DFT results

Cs2NaSbCl6 double perovskite (space group Fm-3m); GGA-PBEsol; second-order elastic constant C44 7.92 GPa; ν_VRH 0.279; vL (polycrystal) 3.222 km s⁻¹; aggregate shear-wave velocity VS 1.784 km s⁻¹; elastic Debye temperature θD 189.3 K
Cd3Zn5 (space group Pmm2, orthorhombic), pressurized to 3 GPa; PET-MAD-S 1.6 (machine-learned potential) (remark: doubtful: it relaxed to a cell whose proportions differ from the given one's by over 8%); volume 16.5 A^3/atom
SnReTe4 (space group P2/m, monoclinic); rev-vdW-DF2; electronic DOS in a window of about ±0.2 eV centered on the Fermi energy 0.491 states/eV per atom
TiSSe (space group P63mc, hexagonal); PBE+D3(BJ) (remark: doubtful); electronic DOS in a window of about ±0.2 eV centered on the Fermi energy 0.239 states/eV per atom
PdCu7 (space group Pmm2); GFN1-xTB (tight binding); isotropic shear modulus μ (Hill approximation) 22.20 GPa; Hill-averaged Young's modulus 61.12 GPa
MgSnAs2 (space group R3m, rhombohedral), +3% strain along [0001], no Poisson relaxation; GGA-PBEsol; energy relative to the unstrained structure 5.401 meV/atom; uniaxial normal stress (compression negative) 1.952 GPa
Ga3AlAs4 (space group P3m1), +3.6% uniaxial strain along [0001]; GFN1-xTB (tight binding); volume 24.0 A^3/atom
Ta5V2C6Si (space group R3m); SevenNet-l3i5 (machine-learned potential); E_f -0.58 eV atom⁻¹